{"compound": "Pb6SSe4Te", "space_group": "P1, #1", "system": "neutral Pb self-interstitial, 36-atom supercell, elemental reference states", "method": "PBEsol", "remark": "doubtful: it relaxed to a cell whose proportions differ from the given one's by over 8%", "formation enthalpy [eV]": 2.19}
{"compound": "Ti3TaN", "space_group": "Pm-3m, #221", "system": "neutral Ti monovacancy, 40-atom supercell, elemental reference states", "method": "GAM", "remark": "doubtful: it includes the strain energy of another functional's geometry", "formation enthalpy [eV]": 5.00}